When V2CuNi5 (Cmmm, #65) is calculated with TM (remark: doubtful: it includes the strain energy of another functional's geometry), the ΔE_mix vs. I4/mmm VNi3 and I4/mmm VCu3 is -6.905 meV/atom.